Simulation summary

[RPBE//rev-vdW-DF2] the reaction cod* + O* → cyclo[CCH2CH2CHCHCH2CH2CH]* + OH* on Rh(100), cod: 1,5-cyclooctadiene: activation barrier from the separately adsorbed reactants = 0.92 eV
[RPBE//rev-vdW-DF2] the reaction cyclo[C(CH2CH3)(O)CHCHCHCH]* + O* → cyclo[C(CH2CH3)(O)CHCCHCH]* + OH* on Ir(100) (remark: the barrier may be too low, as DFT didn't follow the whole path): activation barrier from the separately adsorbed reactants = 1.22 eV